Computed values

HSE03 run on Ir1 La1 Zn1, (11-20) slab, about 11 Å thick, with Ru for the outermost Ir finished: calculated band gap = 0.00 eV
HSE06 hybrid DFT run on Rh3Ga, (111) film, about 13 Å thick, with Pt for the outermost Ga finished: calculated band gap = 0.00 eV
DFT-LDA run on trigonal Au1 Bi2 Ni1 in P-3m1 finished: calculated band gap = 0.00 eV
HISS run on tetragonal Cr4 Mo3 in I4/mmm, (110)-oriented surface, 4.2 Å film finished: calculated band gap = 0.00 eV
HSE06 hybrid DFT run on trigonal As5 Ga6 N1 in P31m finished: calculated band gap = 0.54 eV
DFT-LDA run on monoclinic ZnMoO4, (001)-oriented surface, 7.3 Å film finished: calculated band gap = 2.19 eV; vs measured: bulk ZnMoO4 (wolframite, P2/c): band gap = 3.22 eV
HSE06 hybrid DFT run on monoclinic Al1 As1 Ga2 Te3 in Cm, (010)-oriented surface, 10.2 Å film finished: calculated band gap = 1.29 eV
HSE12 run on orthorhombic ordered Mg0.5Zn0.5O in Pmma finished: calculated band gap = 4.90 eV; vs measured: Mg0.5Zn0.5O (alloy): band gap = 4.5 eV (film)
HISS run on Y2Se3 in Fddd finished: calculated band gap = 2.55 eV
HSE06 hybrid DFT run on hexagonal Ni2 Sn3 in P63/mmc finished: calculated band gap = 0.00 eV
r2SCAN+SOC run on orthorhombic Al1 Pt2 in Pnma, (100)-oriented surface, 5.4 Å film finished: calculated band gap = 0.00 eV
DFT (PBEsol) run on V4SbSe8 in F-43m, (001) surface, 10.2 Å film finished: calculated band gap = 0.00 eV
r2SCAN meta-GGA run on anatase-type ZrO2 in I41/amd, (110) surface, 7.1 Å film finished: calculated band gap = 3.76 eV; vs measured: bulk ZrO2 (phase not stated): band gap = 5.6 eV
SOGGA run on tetragonal Al3 Fe2 Pt1 in P4/mmm, (101)-oriented surface, 11.0 Å film finished: calculated band gap = 0.00 eV
r2SCAN meta-GGA run on ZrNb2N in P4/nmm, (100) surface, 4.9 Å film finished: calculated band gap = 0.00 eV
TPSSh run on orthorhombic O2 Si1 in Ibam finished: calculated band gap = 7.12 eV; vs measured: O2 Si1 (phase not stated): band gap = 9.0 eV (300 K)
MS1 run on tetragonal Al2 Co1 Pt1 in P4/mmm finished: calculated band gap = 0.00 eV
HSE06 hybrid DFT run on Co2 Hf2 Ir1, (100) slab, about 10 Å thick (on the ordered crystal's own axes) finished: calculated band gap = 0.00 eV
HSEsol run on rhombohedral C4 Hf2 Nb1 Ti1 in R3m finished: calculated band gap = 0.00 eV
HSE12s run on hexagonal Pt1 Sc3 Si2 Zn3 in P-62m, (10-10)-oriented surface, 5.6 Å film finished: calculated band gap = 0.00 eV
vdW-DF-C09 run on trigonal Al1 V1 W1 in P3m1, (11-20)-oriented surface, 6.5 Å film finished: calculated band gap = 0.00 eV
HSE12 run on tetragonal Pt1 Ta5 W4 in P4/mmm finished: calculated band gap = 0.00 eV
HSE06 hybrid DFT run on heazlewoodite-type Ni3Se2, (10-10)-oriented surface, 10.3 Å film finished: calculated band gap = 0.00 eV
HSE06 hybrid DFT run on orthorhombic Al6 Co2 Pt1 Rh3 in Cmmm finished: calculated band gap = 0.00 eV
DFT (PBEsol) run on tetragonal Cu1 Hf4 Pd1 in P4/mmm, (110)-oriented surface, 11.2 Å film finished: calculated band gap = 0.00 eV
r2SCAN meta-GGA run on monoclinic Fe1 Ni1 in P2/m finished: calculated band gap = 0.00 eV
HSE12 run on Ir2CoNi, (100) film, about 7 Å thick finished: calculated band gap = 0.00 eV
HSE06 hybrid DFT run on monoclinic ordered Zn0.5Cd0.5WSe4 in P2 finished: calculated band gap = 0.00 eV
r2SCAN+rVV10 run on Cd2SeTe in Pmn21, (100) surface, 8.9 Å film finished: calculated band gap = 1.77 eV
DFT (PBEsol) run on monoclinic Ba1 Bi1 Ge1 Pt2 in P21/m, (100)-oriented surface, 14.3 Å film finished: calculated band gap = 0.00 eV
DFT-LDA run on ScCoGe, (10-10) film, about 11 Å thick (on the ordered crystal's own axes), with Ti for the outermost Sc finished: calculated band gap = 0.00 eV
HSE06 hybrid DFT run on LiCl in P42/mnm, (101) surface, 10.1 Å film finished: calculated band gap = 6.95 eV; vs measured: bulk LiCl (Fm-3m): band gap = 9.5 eV (approximate, exciton absorption not clearly separated, optical absorption)